First-principles data

At the DFT (r2SCAN) level, Al/Nb-terminated D022 Al3Nb(001) with a flat, clean surface (single primitive cell in the surface plane, no lateral supercell) (remark: not checked against measurements) shows a fraction of electrons reflected into a different band of 0.00.
At the DFT (r2SCAN) level, LuSi(110)-Si (CrB prototype), flat clean surface (surface termination: first layer 0.60 Å above second layer ((Si)), primitive in-plane cell) (remark: not checked against measurements) shows a fraction of electrons reflected into a different band of 0.04.